Computed values

monoclinic Y3Sc2InN6 (space group P2/m, monoclinic), +1.5% uniaxial strain parallel to [100]
functional: PET-OMat-S+D3(BJ) (machine-learned potential)
E_strain: 2.442 meV/atom
σ_uniaxial (tensile > 0): 4.012 GPa

GaAlN2 (space group R-3m), -1% biaxial strain in the (0001) plane
functional: DFT-LDA
E_strain: 4.260 meV/atom
mean in-plane stress (negative in compression): -7.262 GPa

orthorhombic In7P6As (space group Imm2, orthorhombic), -1.5% [001] uniaxial strain, lateral dimensions fixed
functional: DFT (PBE)
E_strain: 1.858 meV/atom
σ_uniaxial (tensile > 0): -1.322 GPa

Cd2AsCl (space group P3m1), -1% uniaxial strain along [0001]
functional: DFT (PBEsol)
E_strain: 0.382 meV/atom
σ_uniaxial (tensile > 0): -0.257 GPa

orthorhombic Ti2GaAl (space group Pmmm, orthorhombic), -2% (001) biaxial strain
functional: PET-OMAD-S (machine-learned potential)
E_strain: 7.406 meV/atom
mean in-plane stress (negative in compression): -3.832 GPa

orthorhombic HfZrTiN3 (space group Imm2, orthorhombic), +1.6% (001) biaxial strain
functional: PET-MAD-S 1.6 (machine-learned potential)
E_strain: 7.631 meV/atom
mean in-plane stress (negative in compression): 6.710 GPa

trigonal WMoS3Se (space group P3m1, trigonal), (0001) in-plane biaxial strain of -1.5%, no out-of-plane cell relaxation
functional: SevenNet-l3i5+D3(BJ) (machine-learned potential)
E_strain: 6.749 meV/atom
mean in-plane stress (negative in compression): -4.156 GPa

trigonal YGaN2 (space group P3m1, trigonal), +2.4% (0001) biaxial strain
functional: PET-OMat-S (machine-learned potential)
E_strain: 6.762 meV/atom
mean in-plane stress (negative in compression): 2.900 GPa

Ta3NbO10 (space group Cm), +1.5% biaxial strain in the (100) plane, other dimensions held
functional: PET-OMat-S (machine-learned potential)
E_strain: 10.19 meV/atom
mean in-plane stress (negative in compression): 7.393 GPa

trigonal ZrMo3C2N2 (space group P-3m1, trigonal), +3% (11-20) biaxial strain
functional: PET-OMAD-S (machine-learned potential)
E_strain: 33.40 meV/atom
mean in-plane stress (negative in compression): 16.00 GPa

MnFe2Pt4Ni5 (space group Pmmm), +2% uniaxial strain along [100], other dimensions held
functional: SevenNet-l3i5 (machine-learned potential)
E_strain: 4.328 meV/atom
σ_uniaxial (tensile > 0): 5.297 GPa

orthorhombic Ge3Si3N8 (space group Imm2, orthorhombic), (001) in-plane biaxial strain of -2.25%, no out-of-plane cell relaxation
functional: DFT (PBEsol)
remark: doubtful
E_strain: 21.02 meV/atom

orthorhombic K5RbS6 (space group Amm2, orthorhombic), (100) in-plane biaxial strain of -4.5%, no out-of-plane cell relaxation
functional: r²SCAN+D4
E_strain: 22.86 meV/atom
mean in-plane stress (negative in compression): -2.912 GPa

NbW3S2Se6 (space group Cm), +1.6% biaxial strain in the (001) plane, other dimensions held
functional: PBE+D3(BJ)
E_strain: 4.273 meV/atom
mean in-plane stress (negative in compression): 2.091 GPa

rhombohedral BiCoO3 (space group R3c, rhombohedral), (0001) in-plane biaxial strain of +2%, no out-of-plane cell relaxation
functional: DFT-LDA
E_strain: 12.30 meV/atom
mean in-plane stress (negative in compression): 8.588 GPa

CdZn2SSe2 (space group Cm), +1% uniaxial strain along [100]
functional: DFT (PBEsol)
E_strain: 0.549 meV/atom
σ_uniaxial (tensile > 0): 0.756 GPa

triclinic Al2Ga4P3As3 (space group P1, triclinic), -2% uniaxial strain parallel to [010]
functional: GFN1-xTB (tight binding)
E_strain: 2.331 meV/atom
σ_uniaxial (tensile > 0): -1.723 GPa

mullite-type Bi2Al4O9, -2% (001) biaxial strain
functional: PET-MAD-S 1.6 (machine-learned potential)
E_strain: 7.735 meV/atom
mean in-plane stress (negative in compression): -5.307 GPa

tetragonal RbCuMnS2 (space group I-4m2, tetragonal), -1% (100) biaxial strain
functional: SevenNet-l3i5 (machine-learned potential)
E_strain: 0.814 meV/atom
mean in-plane stress (negative in compression): -0.598 GPa

monoclinic LiScAs2O7 (space group C2, monoclinic), +2.4% [100] uniaxial strain, lateral dimensions fixed
functional: PET-OMAD-S (machine-learned potential)
E_strain: 2.866 meV/atom
σ_uniaxial (tensile > 0): 2.981 GPa

PbZrO3 (space group P4mm), +1.5% biaxial strain in the (001) plane
functional: LAK
E_strain: 3.915 meV/atom
mean in-plane stress (negative in compression): 2.903 GPa

W2SSe3, freestanding sheet, biaxial in-plane strain ε = +0.5%
functional: SCAN
E_strain: 0.767 meV/atom
average in-plane stress (tensile positive): 0.855 N/m

LiGaS2 (space group P21), +3.6% uniaxial strain along [100], other dimensions held
functional: PET-OMAD-S (machine-learned potential)
E_strain: 5.647 meV/atom
σ_uniaxial (tensile > 0): 2.462 GPa

Ga4SeS3, freestanding sheet, uniaxial ΔL/L0 = +1.6% along the in-plane direction orthogonal to a shortest lattice vector
functional: r²SCAN+D3(BJ)
E_strain: 1.616 meV/atom
2D uniaxial stress σ (positive in tension): 1.284 N/m

trigonal Cu2GaAlO4 (space group P-3m1, trigonal), -1% (0001) biaxial strain
functional: MACE-MPA-0+D3(BJ) (machine-learned potential)
E_strain: 2.013 meV/atom
mean in-plane stress (negative in compression): -3.123 GPa

orthorhombic HfZrO4 (space group Pmmn, orthorhombic), +1.6% uniaxial strain parallel to [100]
functional: SevenNet-l3i5 (machine-learned potential)
E_strain: 1.733 meV/atom
σ_uniaxial (tensile > 0): 3.009 GPa

trigonal MgCuZn4O6 (space group P3m1, trigonal), -1.5% (0001) biaxial strain
functional: MACE-MPA-0 (machine-learned potential)
E_strain: 3.638 meV/atom
mean in-plane stress (negative in compression): -3.208 GPa

BaCaHfTiO6 (space group I-4), -3% biaxial strain in the (001) plane
functional: MACE-MPA-0 (machine-learned potential)
E_strain: 21.83 meV/atom
mean in-plane stress (negative in compression): -9.116 GPa

hexagonal LiIO3 (space group P63, hexagonal), +3% uniaxial strain parallel to [0001]
functional: PET-OMat-S+D3(BJ) (machine-learned potential)
E_strain: 1.885 meV/atom
σ_uniaxial (tensile > 0): 1.578 GPa

cubic Al4SbAs3 (space group P-43m, cubic), +1.5% (001) biaxial strain
functional: LDA+SOC
E_strain: 3.333 meV/atom
mean in-plane stress (negative in compression): 1.474 GPa

trigonal Zn3S2Se (space group P3m1, trigonal), -1.2% (11-20) biaxial strain
functional: Stillinger-Weber (force field)
E_strain: 2.584 meV/atom
mean in-plane stress (negative in compression): -1.702 GPa

rutile TiO2 (space group P42/mnm, tetragonal), -1.5% (001) biaxial strain
functional: PET-OMat-S (machine-learned potential)
E_strain: 4.971 meV/atom
mean in-plane stress (negative in compression): -5.085 GPa